TlCu2Te2 (I4/mmm), r2SCAN structure; r2SCAN + spin-orbit coupling + Boltzmann transport with a constant relaxation time (remark: the same calculation in r2SCAN missed its lab check on Hall coefficients for a constant mean free path; the mean Hall coefficient's sign depends on the scattering that is assumed; so anisotropic that a polycrystal's value can lie far from the mean); normal Hall coefficient at 295 K (low field along a, negative for n-type conduction): -2.30 ×10⁻¹⁰ m³/C; low-field ordinary Hall coeff. (295 K, B ∥ c, n-type negative): 2.58 ×10⁻¹⁰ m³/C; ordinary R_H at 295 K (low-field limit, directional average, negative if electron-like): -0.672 ×10⁻¹⁰ m³/C
ZrMoGe (Pnma, orthorhombic), structure optimized with r2SCAN, axes chosen so that c > a > b; r2SCAN + spin-orbit coupling + Boltzmann transport with a constant relaxation time (remark: the same calculation in r2SCAN missed its lab check on Hall coefficients for a constant mean free path; a component's sign depends on the scattering that is assumed); normal Hall coefficient at 295 K (low field along a, negative for n-type conduction): -0.028 ×10⁻¹⁰ m³/C; ordinary Hall coefficient R_0 at 295 K in a weak field parallel to b (negative for electron-like carriers): -6.32 ×10⁻¹⁰ m³/C; low-field ordinary Hall coeff. (295 K, B ∥ c, n-type negative): 0.742 ×10⁻¹⁰ m³/C; ordinary R_H at 295 K (low-field limit, directional average, negative if electron-like): -1.87 ×10⁻¹⁰ m³/C
BaRu2Ge2 (Fddd, orthorhombic), r2SCAN-optimized geometry with lattice parameters a < b < c; HSE06 + Boltzmann transport with a constant relaxation time (remark: the same calculation in r2SCAN missed its lab check on Hall coefficients for a constant mean free path; the mean Hall coefficient's sign depends on the scattering that is assumed; so anisotropic that a polycrystal's value can lie far from the mean); normal Hall coefficient at 295 K (low field along a, negative for n-type conduction): 12.5 ×10⁻¹⁰ m³/C; ordinary Hall coefficient R_0 at 295 K in a weak field parallel to b (negative for electron-like carriers): -2.32 ×10⁻¹⁰ m³/C; low-field ordinary Hall coeff. (295 K, B ∥ c, n-type negative): -74.4 ×10⁻¹⁰ m³/C; ordinary R_H at 295 K (low-field limit, directional average, negative if electron-like): -21.4 ×10⁻¹⁰ m³/C
vasilite (Pd16S7), r2SCAN-relaxed structure; r2SCAN + Boltzmann transport with a constant mean free path (remark: this method missed its lab check; the bands' parts of the mean Hall coefficient nearly cancel, so unequal scattering could change even its sign); ordinary low-field Hall coefficient R_H at 295 K (negative for electrons): 2.48 ×10⁻¹⁰ m³/C
ScBe5 (P6/mmm), r2SCAN structure; HSE06 + Boltzmann transport with a constant mean free path (remark: the same calculation in r2SCAN missed its lab check); normal Hall coefficient at 295 K (low field along a, negative for n-type conduction): 2.45 ×10⁻¹⁰ m³/C; low-field ordinary Hall coeff. (295 K, B ∥ c, n-type negative): 0.155 ×10⁻¹⁰ m³/C; ordinary R_H at 295 K (low-field limit, directional average, negative if electron-like): 1.69 ×10⁻¹⁰ m³/C
La2BiN (P4/nmm, tetragonal), r2SCAN-relaxed structure; LAK + Boltzmann transport with a constant relaxation time (remark: the same calculation in r2SCAN missed its lab check on Hall coefficients for a constant mean free path; without dispersion, so weakly bound layers or chains may lie too far apart; its Fermi surface is small, so slight doping could change this greatly; it has a gap, or nearly one, in some functional, so may be no metal); normal Hall coefficient at 295 K (low field along a, negative for n-type conduction): 135 ×10⁻¹⁰ m³/C; low-field ordinary Hall coeff. (295 K, B ∥ c, n-type negative): -1620 ×10⁻¹⁰ m³/C; ordinary R_H at 295 K (low-field limit, directional average, negative if electron-like): -450 ×10⁻¹⁰ m³/C
ZrAu4 (Pnma, orthorhombic), structure optimized with r2SCAN, axes chosen so that c > a > b; PBEsol + Boltzmann transport with a constant relaxation time (remark: the same calculation in r2SCAN missed its lab check on Hall coefficients for a constant mean free path); normal Hall coefficient at 295 K (low field along a, negative for n-type conduction): -6.84 ×10⁻¹⁰ m³/C; ordinary Hall coefficient R_0 at 295 K in a weak field parallel to b (negative for electron-like carriers): -8.01 ×10⁻¹⁰ m³/C; low-field ordinary Hall coeff. (295 K, B ∥ c, n-type negative): -4.00 ×10⁻¹⁰ m³/C; ordinary R_H at 295 K (low-field limit, directional average, negative if electron-like): -6.29 ×10⁻¹⁰ m³/C
TaMoN (P4/nmm, tetragonal), r2SCAN-relaxed structure; LAK + Boltzmann transport with a constant mean free path (remark: the same calculation in r2SCAN missed its lab check; the lattice has imaginary phonons at 295 K in one or more functionals; so anisotropic that a polycrystal's value can lie far from the mean); normal Hall coefficient at 295 K (low field along a, negative for n-type conduction): -3.61 ×10⁻¹⁰ m³/C; low-field ordinary Hall coeff. (295 K, B ∥ c, n-type negative): -1.48 ×10⁻¹⁰ m³/C; ordinary R_H at 295 K (low-field limit, directional average, negative if electron-like): -2.90 ×10⁻¹⁰ m³/C
ZrNi4Zn (F-43m, cubic), r2SCAN-relaxed structure; LAK + Boltzmann transport with a constant mean free path (remark: the same calculation in r2SCAN missed its lab check); ordinary low-field Hall coefficient R_H at 295 K (negative for electrons): 2.61 ×10⁻¹⁰ m³/C
Rb4Au7Sn2 (R-3m, rhombohedral), r2SCAN-relaxed structure; LAK + Boltzmann transport with a constant relaxation time (remark: the same calculation in r2SCAN missed its lab check on Hall coefficients for a constant mean free path); normal Hall coefficient at 295 K (low field along a, negative for n-type conduction): -4.97 ×10⁻¹⁰ m³/C; low-field ordinary Hall coeff. (295 K, B ∥ c, n-type negative): -26.6 ×10⁻¹⁰ m³/C; ordinary R_H at 295 K (low-field limit, directional average, negative if electron-like): -12.2 ×10⁻¹⁰ m³/C
LiIr3 (Imm2), r2SCAN structure, axes a < c < b; r2SCAN + Boltzmann transport with a constant relaxation time (remark: this method missed its lab check on Hall coefficients for a constant mean free path); normal Hall coefficient at 295 K (low field along a, negative for n-type conduction): 1.87 ×10⁻¹⁰ m³/C; ordinary Hall coefficient R_0 at 295 K in a weak field parallel to b (negative for electron-like carriers): 0.536 ×10⁻¹⁰ m³/C; low-field ordinary Hall coeff. (295 K, B ∥ c, n-type negative): 2.10 ×10⁻¹⁰ m³/C; ordinary R_H at 295 K (low-field limit, directional average, negative if electron-like): 1.50 ×10⁻¹⁰ m³/C
L12 YPd3; RPBE + Boltzmann transport with electron-phonon scattering (remark: the same calculation in r2SCAN missed its lab check on Hall coefficients for a constant mean free path); ordinary low-field Hall coefficient R_H at 295 K (negative for electrons): 1.77 ×10⁻¹⁰ m³/C; phonon-limited Hall mobility μ_H at 295 K: 22 cm²/Vs
Zr2PbC MAX phase, r2SCAN-relaxed structure; PBEsol + Boltzmann transport with a constant mean free path (remark: the same calculation in r2SCAN missed its lab check; so anisotropic that a polycrystal's value can lie far from the mean); normal Hall coefficient at 295 K (low field along a, negative for n-type conduction): -3.25 ×10⁻¹⁰ m³/C; low-field ordinary Hall coeff. (295 K, B ∥ c, n-type negative): -2.18 ×10⁻¹⁰ m³/C; ordinary R_H at 295 K (low-field limit, directional average, negative if electron-like): -2.90 ×10⁻¹⁰ m³/C
Ni2SbTe2 (P6_3/mmc, hexagonal), r2SCAN-relaxed structure; PBEsol + Boltzmann transport with a constant mean free path (remark: the same calculation in r2SCAN missed its lab check; without dispersion, so weakly bound layers or chains may lie too far apart; a component's sign depends on the scattering that is assumed; so anisotropic that a polycrystal's value can lie far from the mean); normal Hall coefficient at 295 K (low field along a, negative for n-type conduction): -1.95 ×10⁻¹⁰ m³/C; low-field ordinary Hall coeff. (295 K, B ∥ c, n-type negative): 3.96 ×10⁻¹⁰ m³/C; ordinary R_H at 295 K (low-field limit, directional average, negative if electron-like): 0.019 ×10⁻¹⁰ m³/C
Pt5CdAs (P4/mmm, tetragonal), r2SCAN-relaxed structure; r2SCAN + Boltzmann transport with a constant relaxation time (remark: this method missed its lab check on Hall coefficients for a constant mean free path); normal Hall coefficient at 295 K (low field along a, negative for n-type conduction): 2.90 ×10⁻¹⁰ m³/C; low-field ordinary Hall coeff. (295 K, B ∥ c, n-type negative): 1.33 ×10⁻¹⁰ m³/C; ordinary R_H at 295 K (low-field limit, directional average, negative if electron-like): 2.38 ×10⁻¹⁰ m³/C
YAuPb (F-43m, cubic); PBEsol + Boltzmann transport with electron-phonon scattering (remark: the same calculation in r2SCAN missed its lab check on Hall coefficients for a constant mean free path; its Fermi surface is small, so slight doping could change this greatly; it has a gap, or nearly one, in some functional, so may be no metal; may not be converged; the functionals disagree on the Hall coefficient's sign); ordinary low-field Hall coefficient R_H at 295 K (negative for electrons): -336 ×10⁻¹⁰ m³/C; phonon-limited Hall mobility μ_H at 295 K: 200 cm²/Vs
NiAsSe (P2_13, cubic), r2SCAN-relaxed structure; PBEsol + Boltzmann transport with a constant mean free path (remark: the same calculation in r2SCAN missed its lab check; the mean Hall coefficient's sign depends on the scattering that is assumed); ordinary low-field Hall coefficient R_H at 295 K (negative for electrons): 0.969 ×10⁻¹⁰ m³/C
CsCl-type ScAl, r2SCAN-relaxed structure; LAK + Boltzmann transport with a constant mean free path (remark: the same calculation in r2SCAN missed its lab check); ordinary low-field Hall coefficient R_H at 295 K (negative for electrons): -0.594 ×10⁻¹⁰ m³/C
α-Ti2Be17, r2SCAN-relaxed structure; r2SCAN + Boltzmann transport with a constant relaxation time (remark: this method missed its lab check on Hall coefficients for a constant mean free path); normal Hall coefficient at 295 K (low field along a, negative for n-type conduction): 3.73 ×10⁻¹⁰ m³/C; low-field ordinary Hall coeff. (295 K, B ∥ c, n-type negative): 1.04 ×10⁻¹⁰ m³/C; ordinary R_H at 295 K (low-field limit, directional average, negative if electron-like): 2.83 ×10⁻¹⁰ m³/C
Ba3Ge2N2 (P2_1/m, monoclinic), structure optimized with r2SCAN, axes chosen so that c > a > b; LAK + Boltzmann transport with a constant mean free path (remark: the same calculation in r2SCAN missed its lab check; without dispersion, so weakly bound layers or chains may lie too far apart; a component's sign depends on the scattering that is assumed; so anisotropic that a polycrystal's value can lie far from the mean; numerically unsure, as it hardly conducts in one direction); ordinary R_H at 295 K (low-field limit, directional average, negative if electron-like): -7.29 ×10⁻¹⁰ m³/C
TiIr (P4/mmm), r2SCAN structure; r2SCAN + Boltzmann transport with a constant mean free path (remark: this method missed its lab check; the lattice has imaginary phonons at 295 K in one or more functionals; the mean Hall coefficient's sign depends on the scattering that is assumed; the bands' parts of the mean Hall coefficient nearly cancel, so unequal scattering could change even its sign); normal Hall coefficient at 295 K (low field along a, negative for n-type conduction): 0.167 ×10⁻¹⁰ m³/C; low-field ordinary Hall coeff. (295 K, B ∥ c, n-type negative): -1.08 ×10⁻¹⁰ m³/C; ordinary R_H at 295 K (low-field limit, directional average, negative if electron-like): -0.251 ×10⁻¹⁰ m³/C
δ′-Ti2N (I4_1/amd, tetragonal); r2SCAN + Boltzmann transport with electron-phonon scattering (remark: this method missed its lab check on Hall coefficients for a constant mean free path); normal Hall coefficient at 295 K (low field along a, negative for n-type conduction): 4.18 ×10⁻¹⁰ m³/C; low-field ordinary Hall coeff. (295 K, B ∥ c, n-type negative): 1.47 ×10⁻¹⁰ m³/C; ordinary R_H at 295 K (low-field limit, directional average, negative if electron-like): 3.27 ×10⁻¹⁰ m³/C; Hall mobility μ_H limited by electron-phonon scattering (T = 295 K, from orientationally averaged quantities): 8.7 cm²/Vs
LuOs3B2 (P6/mmm, hexagonal), r2SCAN-relaxed structure; r2SCAN + Boltzmann transport with a constant relaxation time (remark: this method missed its lab check on Hall coefficients for a constant mean free path; the mean Hall coefficient's sign depends on the scattering that is assumed); normal Hall coefficient at 295 K (low field along a, negative for n-type conduction): 1.75 ×10⁻¹⁰ m³/C; low-field ordinary Hall coeff. (295 K, B ∥ c, n-type negative): 2.41 ×10⁻¹⁰ m³/C; ordinary R_H at 295 K (low-field limit, directional average, negative if electron-like): 1.97 ×10⁻¹⁰ m³/C
tetragonal WSi2, r2SCAN-relaxed structure; r2SCAN + spin-orbit coupling + Boltzmann transport with a constant relaxation time (remark: the same calculation in r2SCAN missed its lab check on Hall coefficients for a constant mean free path); normal Hall coefficient at 295 K (low field along a, negative for n-type conduction): -8.88 ×10⁻¹⁰ m³/C; low-field ordinary Hall coeff. (295 K, B ∥ c, n-type negative): 40.1 ×10⁻¹⁰ m³/C; ordinary R_H at 295 K (low-field limit, directional average, negative if electron-like): 7.46 ×10⁻¹⁰ m³/C
LaIr3B2 (P6/mmm, hexagonal), r2SCAN-relaxed structure; HSE06 + Boltzmann transport with a constant mean free path (remark: the same calculation in r2SCAN missed its lab check; so anisotropic that a polycrystal's value can lie far from the mean); normal Hall coefficient at 295 K (low field along a, negative for n-type conduction): 1.58 ×10⁻¹⁰ m³/C; low-field ordinary Hall coeff. (295 K, B ∥ c, n-type negative): 3.52 ×10⁻¹⁰ m³/C; ordinary R_H at 295 K (low-field limit, directional average, negative if electron-like): 2.23 ×10⁻¹⁰ m³/C
L12 Ni3Sn (Pm-3m, cubic), r2SCAN-relaxed structure; LAK + Boltzmann transport with a constant relaxation time (remark: the same calculation in r2SCAN missed its lab check on Hall coefficients for a constant mean free path; the mean Hall coefficient's sign depends on the scattering that is assumed); ordinary low-field Hall coefficient R_H at 295 K (negative for electrons): -10.8 ×10⁻¹⁰ m³/C
NbRh (Pmma, orthorhombic), r2SCAN-optimized geometry with lattice parameters b < c < a; LAK + Boltzmann transport with a constant mean free path (remark: the same calculation in r2SCAN missed its lab check); normal Hall coefficient at 295 K (low field along a, negative for n-type conduction): 0.048 ×10⁻¹⁰ m³/C; ordinary Hall coefficient R_0 at 295 K in a weak field parallel to b (negative for electron-like carriers): 1.94 ×10⁻¹⁰ m³/C; low-field ordinary Hall coeff. (295 K, B ∥ c, n-type negative): 1.19 ×10⁻¹⁰ m³/C; ordinary R_H at 295 K (low-field limit, directional average, negative if electron-like): 1.06 ×10⁻¹⁰ m³/C
β-Sr2GeN2, r2SCAN-optimized geometry with lattice parameters a < b < c; r2SCAN + Boltzmann transport with a constant relaxation time (remark: this method missed its lab check on Hall coefficients for a constant mean free path; its Fermi surface is small, so slight doping could change this greatly; the mean Hall coefficient's sign depends on the scattering that is assumed; so anisotropic that a polycrystal's value can lie far from the mean); normal Hall coefficient at 295 K (low field along a, negative for n-type conduction): 264 ×10⁻¹⁰ m³/C; ordinary Hall coefficient R_0 at 295 K in a weak field parallel to b (negative for electron-like carriers): 30.8 ×10⁻¹⁰ m³/C; low-field ordinary Hall coeff. (295 K, B ∥ c, n-type negative): -146 ×10⁻¹⁰ m³/C; ordinary R_H at 295 K (low-field limit, directional average, negative if electron-like): 49.7 ×10⁻¹⁰ m³/C
filled skutterudite LaOs4As12, r2SCAN-relaxed structure; LAK + Boltzmann transport with a constant mean free path (remark: the same calculation in r2SCAN missed its lab check); ordinary low-field Hall coefficient R_H at 295 K (negative for electrons): 18.2 ×10⁻¹⁰ m³/C
TaGa3 (I4/mmm), r2SCAN structure; PBEsol + Boltzmann transport with a constant mean free path (remark: the same calculation in r2SCAN missed its lab check; the mean Hall coefficient's sign depends on the scattering that is assumed); normal Hall coefficient at 295 K (low field along a, negative for n-type conduction): -16.0 ×10⁻¹⁰ m³/C; low-field ordinary Hall coeff. (295 K, B ∥ c, n-type negative): 2.73 ×10⁻¹⁰ m³/C; ordinary R_H at 295 K (low-field limit, directional average, negative if electron-like): -9.74 ×10⁻¹⁰ m³/C
BaAl2Si2 (Cmcm, orthorhombic), r2SCAN cell and atomic positions, with b > c > a; LAK + Boltzmann transport with a constant relaxation time (remark: the same calculation in r2SCAN missed its lab check on Hall coefficients for a constant mean free path); normal Hall coefficient at 295 K (low field along a, negative for n-type conduction): 22.4 ×10⁻¹⁰ m³/C; ordinary Hall coefficient R_0 at 295 K in a weak field parallel to b (negative for electron-like carriers): -23.6 ×10⁻¹⁰ m³/C; low-field ordinary Hall coeff. (295 K, B ∥ c, n-type negative): 1.74 ×10⁻¹⁰ m³/C; ordinary R_H at 295 K (low-field limit, directional average, negative if electron-like): 0.163 ×10⁻¹⁰ m³/C
Zr5NiSb3 (P6_3/mcm, hexagonal), r2SCAN-relaxed structure; HSE06 + Boltzmann transport with a constant mean free path (remark: the same calculation in r2SCAN missed its lab check; the mean Hall coefficient's sign depends on the scattering that is assumed; so anisotropic that a polycrystal's value can lie far from the mean); normal Hall coefficient at 295 K (low field along a, negative for n-type conduction): 2.76 ×10⁻¹⁰ m³/C; low-field ordinary Hall coeff. (295 K, B ∥ c, n-type negative): 9.58 ×10⁻¹⁰ m³/C; ordinary R_H at 295 K (low-field limit, directional average, negative if electron-like): 5.03 ×10⁻¹⁰ m³/C